Simulation summary

SnMgSe2 [P4/mmm]
functional: DFT-LDA
remark: doubtful: it includes the strain energy of another functional's geometry
energy of mixing ΔE_mix (reference states: SnSe and MgSe, both in space group Fm-3m): 81.87 meV/atom

Sn3MgSe4 [Pm-3m]
functional: DFT-LDA
remark: doubtful: it includes the strain energy of another functional's geometry
energy of mixing ΔE_mix (reference states: SnSe and MgSe, both in space group Fm-3m): 54.54 meV/atom